MS0 run on Mg7In2 (space group P-31m), (11-20) surface, 8.3 Å film (remark: doubtful: it includes the strain energy of another functional's geometry) finished: surface energy = 0.66 J/m2
SG4 run on Au4Ag3Sn2 (space group #12), (100) face, 13.1 Å thick layer (remark: doubtful: it includes the strain energy of another functional's geometry) finished: surface energy = 0.88 J/m2
DFT-HSE06 run on Hf2Ta2C3 (space group #160), (11-20) face, 4.8 Å thick layer (remark: doubtful: it includes the strain energy of another functional's geometry) finished: surface energy = 3.41 J/m2
DFT-r2SCAN run on Sr2ScBiO6 (space group R-3), (11-20) surface, 11.6 Å film finished: surface energy = 1.22 J/m2